DFT results

We ran r2SCAN + a Boltzmann size-effect model on ordered Mg<sub>0.5</sub>Zn<sub>0.5</sub>Ag in Fm-3m, cubic (J ⟂ [10-1] within the (111) surface plane, single crystal, Fuchs-Sondheimer-type diffuse surfaces with p = 0) (remark: not checked against measurements; its bulk resistivity comes from a calculation that missed its lab check) and found that its ρ<sub>film</sub> (5 nm, 295 K) is 13.9 μΩ-cm, its ρ<sub>film</sub> (10 nm, 295 K) is 9.46 μΩ-cm and its ρ<sub>film</sub> (20 nm, 295 K) is 7.02 μΩ-cm.
We ran r2SCAN + a Boltzmann size-effect model on Ti<sub>2</sub>InC in P6<sub>3</sub>/mmc, hexagonal (J ⟂ [1-100] within the (11-20) surface plane, single crystal, Fuchs-Sondheimer-type diffuse surfaces with p = 0) (remark: not checked against measurements; its bulk resistivity comes from a calculation that missed its lab check) and found that its ρ<sub>film</sub> (5 nm, 295 K) is 87.9 μΩ-cm, its ρ<sub>film</sub> (10 nm, 295 K) is 69.7 μΩ-cm and its ρ<sub>film</sub> (20 nm, 295 K) is 57.9 μΩ-cm.
When B2 ScRu ((001) single crystal, transport along [100], fully diffuse surface scattering (p = 0)) is calculated with r2SCAN + a Boltzmann size-effect model (remark: not checked against measurements; its bulk resistivity comes from a calculation that missed its lab check), the ρ<sub>film</sub> (5 nm, 295 K) is 10.2 μΩ-cm, the ρ<sub>film</sub> (10 nm, 295 K) is 8.54 μΩ-cm and the ρ<sub>film</sub> (20 nm, 295 K) is 7.62 μΩ-cm.
When ScGe2 in Cmcm ((001) top surface, current along [100], single crystal with fully diffuse surfaces) is calculated with r2SCAN + a Boltzmann size-effect model (remark: not checked against measurements; its bulk resistivity comes from a calculation that missed its lab check), the ρ<sub>film</sub> (5 nm, 295 K) is 38.8 μΩ-cm, the ρ<sub>film</sub> (10 nm, 295 K) is 29.0 μΩ-cm and the ρ<sub>film</sub> (20 nm, 295 K) is 23.8 μΩ-cm.
We ran r2SCAN + a Boltzmann size-effect model on ordered Mg<sub>0.5</sub>Cd<sub>0.5</sub>Ag in Fm-3m, cubic (J ⟂ [110] within the (001) surface plane, single crystal, Fuchs-Sondheimer-type diffuse surfaces with p = 0) (remark: not checked against measurements; its bulk resistivity comes from a calculation that missed its lab check) and found that its ρ<sub>film</sub> (5 nm, 295 K) is 13.3 μΩ-cm, its ρ<sub>film</sub> (10 nm, 295 K) is 9.18 μΩ-cm and its ρ<sub>film</sub> (20 nm, 295 K) is 6.86 μΩ-cm.
We ran r2SCAN + a Boltzmann size-effect model on YPd in Cmcm, orthorhombic (J ⟂ [1-10] within the (111) surface plane, single crystal, Fuchs-Sondheimer-type diffuse surfaces with p = 0) (remark: not checked against measurements; its bulk resistivity comes from a calculation that missed its lab check) and found that its ρ<sub>film</sub> (5 nm, 295 K) is 26.0 μΩ-cm, its ρ<sub>film</sub> (10 nm, 295 K) is 19.6 μΩ-cm and its ρ<sub>film</sub> (20 nm, 295 K) is 16.1 μΩ-cm.
When SrAg<sub>2</sub>Ge<sub>2</sub> in I4/mmm, tetragonal ((101) single crystal, transport along [010], fully diffuse surface scattering (p = 0)) is calculated with r2SCAN + a Boltzmann size-effect model (remark: not checked against measurements; its bulk resistivity comes from a calculation that missed its lab check), the ρ<sub>film</sub> (5 nm, 295 K) is 33.5 μΩ-cm, the ρ<sub>film</sub> (10 nm, 295 K) is 24.5 μΩ-cm and the ρ<sub>film</sub> (20 nm, 295 K) is 19.8 μΩ-cm.
We ran r2SCAN + a Boltzmann size-effect model on gamma′-Cu<sub>3</sub>Al ((101) top surface, current along [010], single crystal, fully diffuse surfaces, setting with a < b) (remark: not checked against measurements; its bulk resistivity comes from a calculation that missed its lab check) and found that its ρ<sub>film</sub> (5 nm, 295 K) is 13.7 μΩ-cm, its ρ<sub>film</sub> (10 nm, 295 K) is 9.71 μΩ-cm and its ρ<sub>film</sub> (20 nm, 295 K) is 7.47 μΩ-cm.
We ran r2SCAN+SOC + a Boltzmann size-effect model on Mo<sub>2</sub>CoB<sub>2</sub> in Immm, orthorhombic (orientation-averaged, single crystal, diffuse surface scattering (p = 0)) (remark: not checked against measurements; its bulk resistivity comes from a calculation that missed its lab check) and found that its ρ<sub>film</sub> (5 nm, 295 K) is 32.5 μΩ-cm, its ρ<sub>film</sub> (10 nm, 295 K) is 26.9 μΩ-cm, its ρ<sub>film</sub> (20 nm, 295 K) is 24.1 μΩ-cm and its ρ<sub>film</sub> (50 nm, 295 K) is 22.5 μΩ-cm.
When FeB-type titanium monoboride (J ⟂ [01-1] within the (011) surface plane, single crystal, Fuchs-Sondheimer-type diffuse surfaces with p = 0) is calculated with r2SCAN + a Boltzmann size-effect model (remark: not checked against measurements; its bulk resistivity comes from a calculation that missed its lab check), the ρ<sub>film</sub> (5 nm, 295 K) is 47.8 μΩ-cm, the ρ<sub>film</sub> (10 nm, 295 K) is 36.8 μΩ-cm and the ρ<sub>film</sub> (20 nm, 295 K) is 31.0 μΩ-cm.
When Ni3Sb in Pmmn ((101) top surface, current in that plane and perpendicular to [010], single crystal with fully diffuse surfaces, with the a axis shorter than b) is calculated with r2SCAN + a Boltzmann size-effect model (remark: not checked against measurements; its bulk resistivity comes from a calculation that missed its lab check), the ρ<sub>film</sub> (5 nm, 295 K) is 19.3 μΩ-cm, the ρ<sub>film</sub> (10 nm, 295 K) is 14.7 μΩ-cm and the ρ<sub>film</sub> (20 nm, 295 K) is 12.3 μΩ-cm.
We ran r2SCAN + a Boltzmann size-effect model on LaOs<sub>2</sub>Si<sub>2</sub> in I4/mmm, tetragonal ((001) single crystal, transport along [100], fully diffuse surface scattering (p = 0)) (remark: not checked against measurements; its bulk resistivity comes from a calculation that missed its lab check) and found that its ρ<sub>film</sub> (5 nm, 295 K) is 51.1 μΩ-cm, its ρ<sub>film</sub> (10 nm, 295 K) is 39.7 μΩ-cm and its ρ<sub>film</sub> (20 nm, 295 K) is 33.2 μΩ-cm.
When α-ThSi2-type lanthanum disilicide in I4<sub>1</sub>/amd, tetragonal ((101) single crystal, transport along [010], fully diffuse surface scattering (p = 0)) is calculated with r2SCAN + a Boltzmann size-effect model (remark: not checked against measurements; its bulk resistivity comes from a calculation that missed its lab check), the ρ<sub>film</sub> (5 nm, 295 K) is 34.1 μΩ-cm, the ρ<sub>film</sub> (10 nm, 295 K) is 28.2 μΩ-cm and the ρ<sub>film</sub> (20 nm, 295 K) is 25.0 μΩ-cm.
When AlB2-type MgB2 in P6/mmm ((10-10) top surface, current in that plane and perpendicular to [-12-10], single crystal with fully diffuse surfaces) is calculated with r2SCAN + a Boltzmann size-effect model (remark: not checked against measurements; its bulk resistivity comes from a calculation that missed its lab check), the ρ<sub>film</sub> (5 nm, 295 K) is 15.8 μΩ-cm, the ρ<sub>film</sub> (10 nm, 295 K) is 11.4 μΩ-cm and the ρ<sub>film</sub> (20 nm, 295 K) is 8.79 μΩ-cm.
We ran PBEsol + a Boltzmann size-effect model on LuCd<sub>2</sub> in P6/mmm, hexagonal ((11-20) single crystal, transport along [0001], fully diffuse surface scattering (p = 0)) (remark: not checked against measurements; its bulk resistivity comes from a calculation that missed its lab check; the phonons aren't converged; the lattice has imaginary phonons at 295 K in one or more functionals) and found that its ρ<sub>film</sub> (5 nm, 295 K) is 17.5 μΩ-cm, its ρ<sub>film</sub> (10 nm, 295 K) is 15.2 μΩ-cm and its ρ<sub>film</sub> (20 nm, 295 K) is 14.0 μΩ-cm.
We ran PBEsol + a Boltzmann size-effect model on MgCu4In in F-43m (averaged over orientations, single crystal with fully diffuse surfaces) (remark: not checked against measurements; its bulk resistivity comes from a calculation that missed its lab check) and found that its ρ<sub>film</sub> (5 nm, 295 K) is 17.2 μΩ-cm, its ρ<sub>film</sub> (10 nm, 295 K) is 13.0 μΩ-cm, its ρ<sub>film</sub> (20 nm, 295 K) is 10.7 μΩ-cm and its ρ<sub>film</sub> (50 nm, 295 K) is 9.38 μΩ-cm.
When LuOs<sub>2</sub>Si<sub>2</sub> in I4/mmm, tetragonal (orientation-averaged, single crystal, diffuse surface scattering (p = 0)) is calculated with RPBE + a Boltzmann size-effect model (remark: not checked against measurements; its bulk resistivity comes from a calculation that missed its lab check), the ρ<sub>film</sub> (5 nm, 295 K) is 32.1 μΩ-cm, the ρ<sub>film</sub> (10 nm, 295 K) is 26.0 μΩ-cm, the ρ<sub>film</sub> (20 nm, 295 K) is 22.9 μΩ-cm and the ρ<sub>film</sub> (50 nm, 295 K) is 21.2 μΩ-cm.
When LuSi in Cmcm ((010) top surface, current in that plane and perpendicular to [001], single crystal with fully diffuse surfaces) is calculated with r2SCAN + a Boltzmann size-effect model (remark: not checked against measurements; its bulk resistivity comes from a calculation that missed its lab check), the ρ<sub>film</sub> (5 nm, 295 K) is 88.6 μΩ-cm, the ρ<sub>film</sub> (10 nm, 295 K) is 71.9 μΩ-cm and the ρ<sub>film</sub> (20 nm, 295 K) is 62.4 μΩ-cm.
We ran r2SCAN + a Boltzmann size-effect model on CsCl-type PdIn (J ⟂ [10-1] within the (111) surface plane, single crystal, Fuchs-Sondheimer-type diffuse surfaces with p = 0) (remark: not checked against measurements; its bulk resistivity comes from a calculation that missed its lab check) and found that its ρ<sub>film</sub> (5 nm, 295 K) is 19.3 μΩ-cm, its ρ<sub>film</sub> (10 nm, 295 K) is 14.7 μΩ-cm and its ρ<sub>film</sub> (20 nm, 295 K) is 12.3 μΩ-cm.
We ran r2SCAN + a Boltzmann size-effect model on Li2RhAl in F-43m ((111) top surface, current in that plane and perpendicular to [10-1], single crystal with fully diffuse surfaces) (remark: not checked against measurements; its bulk resistivity comes from a calculation that missed its lab check) and found that its ρ<sub>film</sub> (5 nm, 295 K) is 15.6 μΩ-cm, its ρ<sub>film</sub> (10 nm, 295 K) is 11.6 μΩ-cm and its ρ<sub>film</sub> (20 nm, 295 K) is 9.40 μΩ-cm.
When niobium tin carbide MAX phase in P6<sub>3</sub>/mmc, hexagonal (orientation-averaged, single crystal, diffuse surface scattering (p = 0)) is calculated with PBEsol + a Boltzmann size-effect model (remark: not checked against measurements; its bulk resistivity comes from a calculation that missed its lab check), the ρ<sub>film</sub> (5 nm, 295 K) is 28.2 μΩ-cm, the ρ<sub>film</sub> (10 nm, 295 K) is 22.2 μΩ-cm, the ρ<sub>film</sub> (20 nm, 295 K) is 19.1 μΩ-cm and the ρ<sub>film</sub> (50 nm, 295 K) is 17.3 μΩ-cm.
When WAlB in Cmcm (averaged over orientations, single crystal with fully diffuse surfaces) is calculated with PBEsol + a Boltzmann size-effect model (remark: not checked against measurements; its bulk resistivity comes from a calculation that missed its lab check), the ρ<sub>film</sub> (5 nm, 295 K) is 59.9 μΩ-cm, the ρ<sub>film</sub> (10 nm, 295 K) is 44.9 μΩ-cm, the ρ<sub>film</sub> (20 nm, 295 K) is 36.6 μΩ-cm and the ρ<sub>film</sub> (50 nm, 295 K) is 31.6 μΩ-cm.
When MgPd5P in P4/mmm (averaged over orientations, single crystal with fully diffuse surfaces) is calculated with PBEsol + a Boltzmann size-effect model (remark: not checked against measurements; its bulk resistivity comes from a calculation that missed its lab check), the ρ<sub>film</sub> (5 nm, 295 K) is 31.2 μΩ-cm, the ρ<sub>film</sub> (10 nm, 295 K) is 22.1 μΩ-cm, the ρ<sub>film</sub> (20 nm, 295 K) is 17.1 μΩ-cm and the ρ<sub>film</sub> (50 nm, 295 K) is 14.0 μΩ-cm.
We ran r2SCAN + a Boltzmann size-effect model on MgNiGe in Pnma ((110) top surface, current along [001], single crystal with fully diffuse surfaces) (remark: not checked against measurements; its bulk resistivity comes from a calculation that missed its lab check) and found that its ρ<sub>film</sub> (5 nm, 295 K) is 31.8 μΩ-cm, its ρ<sub>film</sub> (10 nm, 295 K) is 24.7 μΩ-cm and its ρ<sub>film</sub> (20 nm, 295 K) is 20.9 μΩ-cm.
When NbRh<sub>3</sub> in P6<sub>3</sub>/mmc, hexagonal ((10-11) single crystal, transport along [-12-10], fully diffuse surface scattering (p = 0)) is calculated with r2SCAN + a Boltzmann size-effect model (remark: not checked against measurements; its bulk resistivity comes from a calculation that missed its lab check), the ρ<sub>film</sub> (5 nm, 295 K) is 20.6 μΩ-cm, the ρ<sub>film</sub> (10 nm, 295 K) is 16.0 μΩ-cm and the ρ<sub>film</sub> (20 nm, 295 K) is 13.5 μΩ-cm.
We ran r2SCAN + a Boltzmann size-effect model on CaC2-type yttrium dicarbide (J ⟂ [1-10] within the (111) surface plane, single crystal, Fuchs-Sondheimer-type diffuse surfaces with p = 0) (remark: not checked against measurements; its bulk resistivity comes from a calculation that missed its lab check) and found that its ρ<sub>film</sub> (5 nm, 295 K) is 19.0 μΩ-cm, its ρ<sub>film</sub> (10 nm, 295 K) is 15.2 μΩ-cm and its ρ<sub>film</sub> (20 nm, 295 K) is 13.1 μΩ-cm.
When SrNi3Ge2 in P63/mmc ((10-10) top surface, current in that plane and perpendicular to [-12-10], single crystal with fully diffuse surfaces) is calculated with r2SCAN + a Boltzmann size-effect model (remark: not checked against measurements; its bulk resistivity comes from a calculation that missed its lab check), the ρ<sub>film</sub> (5 nm, 295 K) is 410 μΩ-cm, the ρ<sub>film</sub> (10 nm, 295 K) is 301 μΩ-cm and the ρ<sub>film</sub> (20 nm, 295 K) is 243 μΩ-cm.
We ran PBEsol + a Boltzmann size-effect model on ScOs<sub>2</sub> in P6<sub>3</sub>/mmc, hexagonal (orientation-averaged, single crystal, diffuse surface scattering (p = 0)) (remark: not checked against measurements; its bulk resistivity comes from a calculation that missed its lab check; the mean free path is too short for Boltzmann transport to be reliable) and found that its ρ<sub>film</sub> (5 nm, 295 K) is 82.2 μΩ-cm, its ρ<sub>film</sub> (10 nm, 295 K) is 75.1 μΩ-cm, its ρ<sub>film</sub> (20 nm, 295 K) is 71.7 μΩ-cm and its ρ<sub>film</sub> (50 nm, 295 K) is 69.9 μΩ-cm.
We ran r2SCAN + a Boltzmann size-effect model on CaNi<sub>2</sub>Si<sub>2</sub> in I4/mmm, tetragonal ((001) single crystal, transport along [100], fully diffuse surface scattering (p = 0)) (remark: not checked against measurements; its bulk resistivity comes from a calculation that missed its lab check) and found that its ρ<sub>film</sub> (5 nm, 295 K) is 19.7 μΩ-cm, its ρ<sub>film</sub> (10 nm, 295 K) is 17.0 μΩ-cm and its ρ<sub>film</sub> (20 nm, 295 K) is 15.3 μΩ-cm.
When Heusler LuCu<sub>2</sub>In in Fm-3m, cubic (J ⟂ [10-1] within the (111) surface plane, single crystal, Fuchs-Sondheimer-type diffuse surfaces with p = 0) is calculated with r2SCAN + a Boltzmann size-effect model (remark: not checked against measurements; its bulk resistivity comes from a calculation that missed its lab check), the ρ<sub>film</sub> (5 nm, 295 K) is 32.0 μΩ-cm, the ρ<sub>film</sub> (10 nm, 295 K) is 22.8 μΩ-cm and the ρ<sub>film</sub> (20 nm, 295 K) is 18.1 μΩ-cm.
We ran r2SCAN + a Boltzmann size-effect model on L10 TiGa in P4/mmm, tetragonal ((101) single crystal, transport along [010], fully diffuse surface scattering (p = 0)) (remark: not checked against measurements; its bulk resistivity comes from a calculation that missed its lab check) and found that its ρ<sub>film</sub> (5 nm, 295 K) is 17.0 μΩ-cm, its ρ<sub>film</sub> (10 nm, 295 K) is 14.5 μΩ-cm and its ρ<sub>film</sub> (20 nm, 295 K) is 13.2 μΩ-cm.
We ran r2SCAN + a Boltzmann size-effect model on HfMo<sub>2</sub> in Fd-3m, cubic (J ⟂ [10-1] within the (111) surface plane, single crystal, Fuchs-Sondheimer-type diffuse surfaces with p = 0) (remark: not checked against measurements; its bulk resistivity comes from a calculation that missed its lab check) and found that its ρ<sub>film</sub> (5 nm, 295 K) is 21.6 μΩ-cm, its ρ<sub>film</sub> (10 nm, 295 K) is 17.0 μΩ-cm and its ρ<sub>film</sub> (20 nm, 295 K) is 14.5 μΩ-cm.